Computed values

[DFT (r2SCAN)] YPd2Ge2 (I4/mmm): a-axis lattice constant = 4.242 Å, lattice parameter c = 10.12 Å, density = 8.154 g/cm³, mean nearest-neighbour distance = 2.615 Å, minimum distance between any two atoms = 2.424 Å
[r2SCAN+D3(BJ)] As2SSe2 (C2/m), iodine dopant on a selenium site (3-fold site), substituted fraction x = 1/12: a-axis lattice constant = 14.07 Å, length of lattice vector b = 3.659 Å, lattice parameter c = 9.679 Å, mean dopant–neighbour distance over the 3 closest atoms = 3.145 Å, lattice volume change on a per-atom basis = 4.824 %
[DFT (r2SCAN)] InZr2 (P63/mmc): a-axis lattice constant = 5.061 Å, lattice parameter c = 6.050 Å
[DFT (r2SCAN)] Pt5PbP (P4/mmm): a-axis lattice constant = 3.975 Å, lattice parameter c = 7.291 Å, density = 17.50 g/cm³, mean nearest-neighbour distance = 2.541 Å, mean Pb–neighbor distance (12 nearest neighbors) = 2.935 Å
[DFT (PBEsol)] AlNiRuNb (I-4m2), iridium dopant on a ruthenium site, substituted fraction x = 1/8: a-axis lattice constant = 3.984 Å, lattice parameter c = 6.975 Å, mean dopant–neighbour distance over the 12 closest atoms = 2.709 Å, lattice volume change on a per-atom basis = 0.193 %
[DFT (r2SCAN)] Zn3HgCd3Te7 (R3m), aluminum dopant on a zinc site (site 1 of 3), substituted fraction x = 1/9: a-axis lattice constant = 4.526 Å, lattice parameter c = 77.51 Å, mean dopant–neighbour distance over the 4 closest atoms = 2.724 Å, lattice volume change on a per-atom basis = 0.974 %
[DFT (r2SCAN)] Sn3Ge3Si (Cm), indium dopant on a tin site (site 5 of 6), substituted fraction x = 1/18: a-axis lattice constant = 7.357 Å, length of lattice vector b = 4.245 Å, lattice parameter c = 24.69 Å, mean dopant–neighbour distance over the 4 closest atoms = 2.646 Å, lattice volume change on a per-atom basis = -0.208 %
[DFT (r2SCAN)] ZnRh3La2Si4 (P-4m2), gold dopant on a rhodium site (5-fold site), substituted fraction x = 1/12: a-axis lattice constant = 4.243 Å, lattice parameter c = 9.986 Å, mean dopant–neighbour distance over the 5 closest atoms = 2.583 Å, lattice volume change on a per-atom basis = 0.774 %
[DFT (r2SCAN)] Li8Pb3 (C2/m), Cd substituting for Pb (14-fold site), 1 in 9: a-axis lattice constant = 8.172 Å, length of lattice vector b = 4.734 Å, lattice parameter c = 11.00 Å, mean dopant–neighbour distance over the 14 closest atoms = 3.110 Å, lattice volume change on a per-atom basis = -0.634 %
[DFT (r2SCAN)] CuPd2Ta (I4/mmm): a-axis lattice constant = 3.866 Å, lattice parameter c = 7.768 Å
[DFT (r2SCAN)] In2Pt3 (P63/mmc), strontium dopant on an indium site (site 1 of 3), substituted fraction x = 1/16: a-axis lattice constant = 5.615 Å, lattice parameter c = 13.97 Å, mean dopant–neighbour distance over the 6 closest atoms = 2.903 Å, lattice volume change on a per-atom basis = 1.168 %
[DFT (PBEsol)] Al3CuRu (I4mm), iron dopant on a ruthenium site, substituted fraction x = 1/5: a-axis lattice constant = 3.107 Å, lattice parameter c = 13.86 Å, mean dopant–neighbour distance over the 14 closest atoms = 2.738 Å, lattice volume change on a per-atom basis = -0.982 %
[DFT (r2SCAN)] AlCuSSe (Cc), zinc dopant on an aluminum site, substituted fraction x = 1/10: a-axis lattice constant = 7.709 Å, length of lattice vector b = 7.709 Å, lattice parameter c = 6.595 Å, mean dopant–neighbour distance over the 4 closest atoms = 2.380 Å, lattice volume change on a per-atom basis = 0.189 %
[r2SCAN+D3(BJ)] ScSiSe3 (R-3): a-axis lattice constant = 6.482 Å, lattice parameter c = 19.93 Å, density = 4.257 g/cm³, mean nearest-neighbour distance = 2.366 Å, average interlayer spacing = 6.644 Å
[DFT (r2SCAN)] Hf2S (P63/mmc), palladium dopant on a hafnium site, Pd doping level: 3.57%: a-axis lattice constant = 3.373 Å, lattice parameter c = 11.77 Å, mean dopant–neighbour distance over the 3 closest atoms = 2.762 Å, lattice volume change on a per-atom basis = -0.248 %
[DFT (r2SCAN)] In5As3S3 (Pm), Sn substituting for In (next to 4 As), 1 in 15: a-axis lattice constant = 4.214 Å, length of lattice vector b = 12.57 Å, lattice parameter c = 6.016 Å, mean dopant–neighbour distance over the 4 closest atoms = 2.665 Å, lattice volume change on a per-atom basis = 1.190 %
[DFT (r2SCAN)] Ga2Ca2Sr (P4/mbm): a-axis lattice constant = 8.309 Å, lattice parameter c = 4.358 Å
[DFT (PBEsol)] RuCuAl (F-43m): a-axis lattice constant = 5.608 Å
[DFT (r2SCAN)] Ge7Si (Pm): a-axis lattice constant = 6.559 Å, length of lattice vector b = 3.977 Å, lattice parameter c = 6.870 Å
[DFT (r2SCAN)] CoPtO4 (I41md), Cu substituting for Co, 1 in 4: a-axis lattice constant = 6.283 Å, lattice parameter c = 6.088 Å, mean dopant–neighbour distance over the 6 closest atoms = 1.964 Å, lattice volume change on a per-atom basis = 3.104 %
[DFT (r2SCAN)] SnCuLa3S7 (P63), zinc dopant on a copper site, substituted fraction x = 1/4: a-axis lattice constant = 10.19 Å, lattice parameter c = 6.412 Å, mean dopant–neighbour distance over the 3 closest atoms = 2.264 Å, lattice volume change on a per-atom basis = 1.517 %
[DFT (r2SCAN)] WMoTe4, sheet: a-axis lattice constant = 3.562 Å, length of lattice vector b = 6.170 Å, separation of the outermost nuclei along the surface normal = 3.584 Å
[DFT (r2SCAN)] RhRuZrMg (P4mm), lithium dopant on a magnesium site, substituted fraction x = 1/8: a-axis lattice constant = 3.215 Å, lattice parameter c = 6.216 Å, mean dopant–neighbour distance over the 14 closest atoms = 2.920 Å, lattice volume change on a per-atom basis = -0.749 %
[DFT (r2SCAN)] AlInPt2Mg4 (P-6m2), cadmium dopant on an indium site, substituted fraction x = 1/4: a-axis lattice constant = 4.513 Å, lattice parameter c = 8.477 Å, mean dopant–neighbour distance over the 3 closest atoms = 2.639 Å, lattice volume change on a per-atom basis = -0.099 %